DFT results

| Formula | Case | Theory | Remark | Result |
|---|---|---|---|---|
| aluminum nitride | Ti–Zr defect pair (TiAl–ZrAl), charge -1, spin 1/2, about Cs symmetry, nucleus: Al with 4 N at 1.85 to 1.91 Å, 4.08 Å from the atom with the most spin, mean of 2 alike | HSE06 | the ground state is unsure | ²⁷Al nuclear quadrupole coupling constant (NQCC) -2.66 MHz; electric field gradient asymmetry parameter 0.35; spin density integrated over the atom's Voronoi cell 0.024 electrons; s contribution to the site's PAW-sphere spin magnetisation -0.001 electrons; PAW-sphere p spin population of the atom 0.001 electrons; d contribution to the site's PAW-sphere spin magnetisation 0.003 electrons |
| theta-alumina | N–vacancy defect pair (NO–VAl), charge -1, spin 1/2, on the Al site with 4 O at a mean 1.77 Å and the O site with 3 Al at a mean 1.79 Å, about C1 symmetry, nucleus: Al with 5 O at 1.82 to 1.97 Å and 1 N at 2.02 Å, part of the defect, 2.02 Å from the atom with the most spin | DD-PBE0 on HSE06 geometries | this charge is never the stable one; the sign means little, as η is near 1 | ²⁷Al nuclear quadrupole coupling constant (NQCC) -5.58 MHz |